Q: What does r²SCAN give for La4PdIn [F-43m, no. 216] (remark: metallic, and in good metals electrons carry most of the heat)?
A: The bulk-to-shear modulus ratio is 2.86, the speed of sound (longitudinal) is 3.13 km s⁻¹, the v_t is 1.53 km s⁻¹, the Debye velocity is 1.72 km s⁻¹, the Debye temperature is 162 K and the minimal lattice thermal conductivity (k_min) is 0.35 W/(m·K).

Task: estimate the r²SCAN result for La3MgIn3 [C2/m, no. 12].
Answer: Mg–In nearest-neighbor distance 2.87 Å, first-neighbor distance r(In–In) 2.90 Å and La–In nearest-neighbor distance 3.37 Å

Q: What does r²SCAN give for La2AgC2 [C2/c, no. 15]?
A: The Fermi-level DOS projected onto La 5d orbitals (per eV per La atom) is 0.78, the Fermi-level DOS projected onto La 4f orbitals (per eV per La atom) is 0.097, the Fermi-level DOS projected onto Ag 4d orbitals (per eV per Ag atom) is 0.028 and the Fermi-level DOS projected onto C 2p orbitals (per eV per C atom) is 0.26.

Q: What does r²SCAN give for Mg3AgIn2 [P4/mmm]?
A: The calculated energy band gap is 0.00 eV.

Q: What does r²SCAN+rVV10 give for BaBr4 [P-1, no. 2]?
A: The effective hole mass along a direction 4 degrees from the crystallographic b axis is 0.83 mₑ, the effective hole mass 24° away from the [10−1] direction is 2.4 mₑ and the effective hole mass 23° away from the [101] direction is 8.8 mₑ.

Q: What does r²SCAN+U give for CaMnMo2O8 [I-4m2, no. 119]?
A: The net magnetic moment μ is 0.00 Bohr magnetons per atom.

Q: What does r²SCAN+U give for AgNiAuF6 [P-31c]?
A: The bulk-to-shear modulus ratio is 3.98, the speed of sound (longitudinal) is 3.44 km s⁻¹, the v_t is 1.49 km s⁻¹, the Debye velocity is 1.68 km s⁻¹, the Debye temperature is 207 K and the minimal lattice thermal conductivity (k_min) is 0.61 W/(m·K).

Task: estimate the r²SCAN result for MgReF6 [R-3, no. 148].
Answer: magnitude of e²qQ/h at the Re site 67.8 MHz, highest pure quadrupole resonance frequency of rhenium 20.4 MHz, zz component of the F electric-field-gradient tensor in its principal axis system 12.3 ×10²¹ V/m² and F quadrupolar asymmetry parameter η_Q 0.13